First-principles data

DFT (PBE) run on tetragonal tungsten disilicide in I4/mmm, neutral v_W center, 27-site supercell finished: density of states within about 0.4 eV of the Fermi level = 0.163 states/eV per atom
TPSS run on Ni5Pt3PdFe3 in Pmmm, Cu_Ni center (site 1 of 3), doped with 20% copper finished: density of states within about 0.4 eV of the Fermi level = 0.871 states/eV per atom, spin polarisation near the Fermi level = -51.18 %, net spin moment of the cell = 13.04 μB, largest spin moment on one atom = 3.084 μB
DFT (PBE) run on PdZrTe4 in C2/m finished: density of states within about 0.4 eV of the Fermi level = 0.533 states/eV per atom
DFT (PBE) run on Ta5NbN3 in Cm, P substituting for N (site 2 of 2), 1 in 9 finished: density of states within about 0.4 eV of the Fermi level = 0.425 states/eV per atom
DFT (PBEsol) run on C15 Ni2Ca in Fd-3m, Hf_Ca center, 1 out of 8 finished: density of states within about 0.4 eV of the Fermi level = 0.769 states/eV per atom
DFT (PBE) run on Al8N5P3 in P3m1, Pb_Al center (site 5 of 8), doped with 12.5% lead (remark: doubtful) finished: density of states within about 0.4 eV of the Fermi level = 0.178 states/eV per atom
DFT-LDA run on MoSnSe4 in P-6m2, P_Se center (next to 3 Mo), 1 out of 16 finished: density of states within about 0.4 eV of the Fermi level = 0.361 states/eV per atom
r2SCAN meta-GGA run on Zr4CN3 in Pmmm, neutral v_C center, 32-site supercell finished: density of states within about 0.4 eV of the Fermi level = 0.324 states/eV per atom
DFT (PBE) run on Hf4C3N in Pm-3m finished: density of states within about 0.4 eV of the Fermi level = 0.177 states/eV per atom, energy of mixing from HfN and HfC in the Fm-3m structure = -58.66 meV/atom
DFT (PBE) run on AlNiReLu in F-43m, neutral Lu_Re center, 32-site supercell finished: density of states within about 0.4 eV of the Fermi level = 0.679 states/eV per atom
DFT (PBEsol) run on Ga3N2P in P63mc, C_N center (site 1 of 2), doped with 8.33% carbon finished: density of states within about 0.4 eV of the Fermi level = 0.065 states/eV per atom
DFT (PBEsol) run on TaVC2 in R-3m finished: density of states within about 0.4 eV of the Fermi level = 0.417 states/eV per atom
DFT (PBE) run on Pt2Co5Fe3 in P4/mmm finished: density of states within about 0.4 eV of the Fermi level = 0.839 states/eV per atom, spin polarisation near the Fermi level = -54.13 %, largest spin moment on one atom = 2.779 μB
r2SCAN meta-GGA run on SnIn3Au2 in R-3m, Cd_Au center (next to 5 In and 3 Sn), doped with 8.33% cadmium finished: density of states within about 0.4 eV of the Fermi level = 0.318 states/eV per atom
DFT-LDA run on ordered Hf0.375Zr0.625N in P-6m2 finished: density of states within about 0.4 eV of the Fermi level = 0.249 states/eV per atom
AM05 run on Si6GeCSn4 in Pm, Al substituting for Si (site 2 of 6), 8.33% Al (remark: doubtful) finished: density of states within about 0.4 eV of the Fermi level = 0.175 states/eV per atom